Computed values

optB88-vdW//rev-vdW-DF2 predicts that Ta(CH₃)Cl on Al-terminated Al₃Ta(110) (remark: the same calculation in rev-vdW-DF2 missed its lab check) has a formation energy relative to Ta(s), CH₄(g), HCl(g) and H₂(g) of -0.37 eV.